{"formula": "VIr2", "sg": "Cmcm", "xc": "SevenNet-0 (machine-learned potential)", "remark": "without LO-TO splitting", "highest phonon wavenumber at q = 0 (without LO–TO splitting) [cm^-1]": 251}
{"formula": "hexagonal BiZn₂Cs₂P", "sg": "#187", "xc": "SevenNet-0 (machine-learned potential)", "wavenumber of the lowest-lying optical phonon at the Brillouin zone centre (negative if imaginary) [cm^-1]": -31.06}